Simulation summary

Formula	Symmetry	System	Functional	Result
CdInAlSe3Te	P1	+3.6% uniaxial strain along [100], other dimensions held	DFT (r2SCAN)	static dielectric constant 10
Ta2WSi2	P4/mbm	-	DFT (r2SCAN)	resistivity from phonons at 300 K (in the basal plane) 37.36 μΩ cm; resistivity from phonons at 300 K (along c) 47.83 μΩ cm; electron-phonon coupling constant λ 0.639; electrons' mean free path at 300 K 3.839 nm